Q: What does DFT (r2SCAN) give for a neutral N vacancy in Hf20Nb6N27 [Fm-3m]?
A: The ΔM_tot per vacancy is 0.00 Bohr magnetons.

Task: estimate the DFT (r2SCAN) result for a neutral missing S atom in CuLuSrS₃ [#63].
Answer: ΔM_tot per vacancy 0.00 Bohr magnetons

Q: What does DFT (r2SCAN) give for a neutral O vacancy in Ta2Te2O11 [P21/c]?
A: The ΔM_tot per vacancy is 0.00 Bohr magnetons.

Q: What does DFT (r2SCAN) give for a neutral missing Se atom in Mo₆YLiSe₈ [#1]?
A: The ΔM_tot per vacancy is 0.00 Bohr magnetons.

Task: estimate the r2SCAN+U result for a neutral missing O atom in Lu₂CoS₂O₁₄Te₂ [#2].
Answer: ΔM_tot per vacancy 0.00 Bohr magnetons

Q: What does DFT (r2SCAN) give for a neutral N vacancy in LuMnN [P4/nmm]?
A: The ΔM_tot per vacancy is 0.36 Bohr magnetons.

Q: What does DFT (r2SCAN) give for a neutral missing In atom in BiGa₄In₁₂P₁₅ [#115]?
A: The ΔM_tot per vacancy is 0.31 Bohr magnetons.

Task: estimate the HSE06+D3 result for a neutral missing S atom in SnSr₂S₃ [#164].
Answer: ΔM_tot per vacancy 0.00 Bohr magnetons